With MS-B86bl, we obtain for HfAuAg in P4/nmm a density of states within about 0.4 eV of the Fermi energy of 0.404 states/eV per atom. Calculations on a neutral selenium vacancy defect (Vac_Se) (site 3 of 8) in TiSn2PtSe8 (titanium tin platinum selenide) in P1, triclinic (calculated in a cell of 24 atoms) with rVV10 yield a density of states within about 0.4 eV of the Fermi energy of 0.313 states/eV per atom. Calculations on the (010) surface of P4N6O in Pnnm (3.4 Å film) with HSE06 yield a VBM depth below vacuum of 6.64 eV. With HSE06, we obtain for the (010) face of Ca-Ga-Al compound Ca3Ga4Al2 in C2/m, monoclinic (4.4-Å-thick slab) (remark: doubtful: it includes the strain energy of another functional's geometry) a γ_surf of 0.91 J/m^2. When undoped SiO2 (amorphous, fused silica) is measured, the band gap is 9.0 eV (298 K). With HSE06, we obtain for a bismuth-for-silicon substitution (Bi_Si) in beta-cristobalite SiO2 in I-42d, tetragonal (12.5% Bi doping) a calculated max. energy gap near EF of 3.979 eV, a calculated E_gap (HOMO-LUMO) of 1.596 eV, a net spin magnetic moment per cell of 1 μ_B and a maximum spin magnetic moment on a single atom of 0.166 μ_B. With HSE06, we obtain for a neutral Si vacancy (6-fold site) in Sc3Si5 in P31m (24-atom cell, Sc-rich) (remark: doubtful: it includes the strain energy of another functional's geometry) an E_form of -0.49 eV. With PET-OMat-S (machine-learned potential), we obtain for Ni4Ba4SiGe7 in Cm, monoclinic (remark: doubtful: the reference from which the result counts may be unsound) an enthalpy of mixing ΔH_mix from the Cmcm end members BaNiGe2 and BaNiSi2 of 4.981 meV per atom. With SOGGA11, we obtain for a neutral rhodium vacancy defect (Vac_Rh) in PdRhSe3 (palladium rhodium selenide) in R-3, rhombohedral (calculated in a cell of 30 atoms) a density of states within about 0.4 eV of the Fermi energy of 0.544 states/eV per atom. Calculations on a palladium-for-copper substitution (Pd_Cu) in UCuSb2 (uranium copper antimonide) in P4/nmm, tetragonal (substitution level 1/8) with GGA-PBEsol yield a density of states within about 0.4 eV of the Fermi energy of 1.688 states/eV per atom, a spin polarization near EF of 79.20 %, a net spin magnetic moment per cell of 18.2 μ_B and a maximum spin magnetic moment on a single atom of 2.075 μ_B. Calculations on an ultrathin sheet of SnGeS2Se2 in P2_1/m, monoclinic (layer count 2) with HSE06 (remark: doubtful) yield an average electron effective mass of 0.30 m_e. Calculations on a neutral sulfur vacancy defect (Vac_S) (next to 3 Mo) in MoZrS2Te2 in P3m1, trigonal (calculated in a cell of 24 atoms) with rVV10 yield a density of states within about 0.4 eV of the Fermi energy of 0.625 states/eV per atom. Calculations on a cobalt-for-nickel substitution (Co_Ni) in NiZnAs (nickel zinc arsenide) in F-43m, cubic (substitution level 1/8) with LDA (remark: doubtful: it includes the strain energy of another functional's geometry) yield a substitutional energy of 0.42 eV.